Computed values

ordered Cd0.125Hg0.25Zn0.625S (Pm) by PET-OMat-S (machine-learned potential) → bulk elastic modulus 60 GPa
RhCo(11-20) surface (P-6m2), t_film = 6.6 Å by PBE → surface energy per unit area 2.26 J/m²
ordered CdS0.5Te0.5(11-20) surface (R3m), t_film = 6.7 Å by PBE → average nearest-neighbor distance ⟨d_NN⟩ 2.596 angstrom, slab thickness between the outermost nuclei 5.111 angstrom, separation of the closest pair of atoms 2.492 angstrom
Ga3AlN2P2 (Cmm2), Zn substituting for Ga (site 2 of 2), 16.7% Zn by PBE+D3 (remark: doubtful) → net spin magnetic moment per cell 0.307 Bohr magnetons, largest local magnetic moment (spin contribution) 0.054 Bohr magnetons
fcc titanium(0 0 1) surface, t_film = 6.2 Å by PET-OMat-S (machine-learned potential) → surface energy per unit area 1.43 J/m²; vs experiment: Ti (P63/mmc): mean surface energy = 1.7 J/m²
Sc2Ge2S5 (P-3m1), Cl_{S} center (next to 3 Ge and 3 Sc), site fraction 1/20 by LAK (remark: doubtful: the moment doesn't fit the electron count, so bands are partly filled on this k-mesh) → net spin magnetic moment per cell 0.778 Bohr magnetons, largest local magnetic moment (spin contribution) 0.064 Bohr magnetons
HfMoN2(11-20) surface (P-6m2), t_film = 7.4 Å by PBEsol → work function φ 3.98 eV
CsBSe3(0 0 1) surface (P21/c), t_film = 8.9 Å by PBEsol → electron affinity 2.92 eV
tungsten mononitride(10-10) surface (P63mc), t_film = 5.0 Å by PET-OMat-S (machine-learned potential) (remark: doubtful: the cells may differ in a second way, such as a distortion that only some of them made, so their differences needn't come from the stated change) → surface energy per unit area 0.87 J/m²
MgZn2Se3(11-20) surface (P3m1), t_film = 6.1 Å by HSE06 → calculated bandgap energy 3.20 eV
ordered Hf0.5Zr0.5H2 (Imma) by r2SCAN+rVV10 → density of states N(E) averaged over approximately E_F ± 0.4 eV 0.196 states/eV per atom
cupric oxide (P42/mmc), N_{O} center, site fraction 1/16 by PBE+U → density of states N(E) averaged over approximately E_F ± 0.4 eV 0.488 states/eV per atom